- Pb2Sn2Se2TeS (Cm), uniaxial ε_[010] = +1.6%, ε_⊥ = 0: r2SCAN energy relative to the unstrained cell 1.748 meV/atom, uniaxial stress, positive in tension 1.180 GPa
- β-NaFeO2-type MgSiN2, +2.25% biaxial strain parallel to (100): LDA energy relative to the unstrained cell 11.12 meV/atom, mean in-plane stress, positive in tension 7.861 GPa
- PtNi3 (R-3m), shear strain of +4.5% between the [1-100] and [0001] directions: PET-OMat-S (machine-learned potential) energy relative to the unstrained cell 6.752 meV/atom, shear stress 4.019 GPa
- Hf2SnSSe5 (P3m1), +2.4% [11-20] uniaxial strain: vdW-DF2 energy relative to the unstrained cell 4.334 meV/atom, uniaxial stress, positive in tension 2.051 GPa
- GeSi3 (R3m), -0.8% biaxial strain parallel to (0001): GFN1-xTB (tight binding) energy relative to the unstrained cell 1.594 meV/atom, mean in-plane stress, positive in tension -1.427 GPa
- MgCdO2 (R-3m), +0.8% biaxial strain parallel to (0001): PET-OMAD-S (machine-learned potential) energy relative to the unstrained cell 1.174 meV/atom, mean in-plane stress, positive in tension 2.056 GPa
- MnCoZn4 (P4/mmm), -1% uniaxial strain along [100]: PET-OMat-S (machine-learned potential) energy relative to the unstrained cell 0.305 meV/atom, uniaxial stress, positive in tension -0.766 GPa
- rhombohedral MoS2, -0.8% biaxial strain parallel to (0001): rev-vdW-DF2 energy relative to the unstrained cell 1.980 meV/atom, mean in-plane stress, positive in tension -2.226 GPa